With HSE06 on r²SCAN+rVV10 geometries, we obtain for an unsupported (100) nanosheet comprising 6 cationic layers of orthorhombic Pbcn-Hf0.5Zr0.5O2 (clean film at a biaxial strain of -3%, Hf planes alternating with Zr planes, indexed to a 4.9 × 5.7 × 5.2 Å bulk cell) (remark: not checked against measurements; it may have no barrier to the lower form; only metastable) a surface energy (mean of both faces, relative to the equally strained crystal) of 2.0 J/m², an energy relative to the bulk monoclinic (P21/c) phase without strain of 714.4 meV per cation and a magnitude of the difference between its faces' vacuum levels of 0.27 eV.